First-principles data

PBE+D3 predicts that a (111) thin film of Cu3Au (ca. 11 Å thick, outermost copper exchanged for silver) has an electron work function of 4.84 eV.
PBE+D3(BJ) predicts that an isolated sheet of VZrHfSe6 in P3m1, No. 156 (number of layers: 2) (remark: doubtful) has an electron work function of 5.54 eV.